Computed values

| Crystal | Symmetry | System | Method | Result |
|---|---|---|---|---|
| YSGG (Y3Sc2Ga3O12) | - | - | DD-r2SCANH with spin-orbit coupling | calculated band gap E_g 6.7 eV |
| ThWB4 | Cmmm | - | r2SCAN | calculated band gap E_g 0.0 eV |
| AgHg2BSe4 | #82 | - | r2SCAN+rVV10 | calculated density 7.31 g/cm³; energy relative to the most stable decomposition products 49 meV atom⁻¹; cohesive energy per atom 2.88 eV/atom |
| GaSnBi | #107 | - | r2SCAN+rVV10, with independent particles | extinction coefficient k of the film at 193 nm 2.09; index of refraction of the film at 193 nm 0.31 |
| β-Ga2Se3 (1 3 -3) | #9 | - | r2SCAN+rVV10 | E_surf 0.6 J m⁻² |
| SrCoGa4 | #51 | - | r2SCAN, from the Fermi surface | mean plasma frequency 3.70 eV |
| Mg3HfIr4 (1 1 3) | #123 | - | r2SCAN | WF 4.2 eV |
| MgPd5Te (0 0 1) | #123 | - | r2SCAN | E_surf 1.0 J m⁻² |
| InSiS3 | #148 | - | HSE06+D3 | atomic volume 21 Å^3/atom |
| K2SO3 (0001) | #164 | - | r2SCAN+rVV10 | E_surf 0.4 J m⁻² |
| Cu6ZnFe2Si3S12 | #82 | - | r2SCAN | largest site-resolved magnetic moment 3.20 Bohr magnetons; J_s 0.00 T; energy advantage of parallel spin alignment over the best alternative arrangement -3 meV per magnetic atom |
| Sc3SbTe2 | #71 | - | the Boltzmann equation for a metal (r2SCAN, scaled by Ziman's formula, with PBEsol's spin-orbit correction) | r2SCAN Ziman electron-phonon resistivity at 77 K, SOC-corrected where applicable 5.53 μΩ cm |
| TbFe6Al6 | #71 | - | r2SCAN | shear modulus μ 88 GPa; elastic modulus (E) 212 GPa |
| Zr5CSb3 | P63/mcm | - | r2SCAN | enthalpy of formation -0.9 eV/atom |
| LiCaBi | #62 | - | HSE06 | calculated minimum vertical gap between the valence and conduction bands 0.99 eV |
| Al5C3N | #194 | - | r2SCAN with the gap of HSE06, with independent particles | n_max at 1310 nm 2.60 |
| Na2Mg5Si4O14 | #2 | - | r2SCAN+U | calculated density 2.92 g/cm³; energy relative to the most stable decomposition products 48 meV atom⁻¹ |
| 2H-CdI2 | P-3m1 | (0001) surface | r2SCAN+rVV10 | E_surf 0.1 J m⁻² |
| Fe3Co4Ga | #123 | - | r2SCAN | largest site-resolved magnetic moment 3.07 Bohr magnetons; J_s 1.90 T; magnitude of the spin polarisation of the Fermi-level density of states 80 %; energy advantage of parallel spin alignment over the best alternative arrangement 241 meV per magnetic atom |
| LiBa2Ag3Bi4 | P-4m2 | - | r2SCAN | calculated density 8.17 g/cm³; energy relative to the most stable decomposition products -5 meV atom⁻¹; cohesive energy per atom 2.91 eV/atom; DOS at E_F 0.31 per eV per atom |
| Nb2CH | #156 | - | phonons alone in r2SCAN, at 300 K | r2SCAN electron mean free path at 300 K, including any spin-orbit correction 11.1 nm; resistivity due to phonon scattering at 300 K, calculated with the r2SCAN functional and any correction for spin-orbit interaction 10.89 μΩ cm |
| LiTa3O8 | C2/c | - | r2SCANh | ε_∞ 4.50; min. optical phonon freq. (Γ point) 64 cm-1; highest zone-centre vibrational frequency including the LO shift 927 cm-1 |
| Fe5Al6 (1 2 3) | #71 | - | r2SCAN | WF 4.6 eV |
| Th5Pd2 | C2/c | - | r2SCAN | net magnetization 0.0 Bohr magnetons per atom |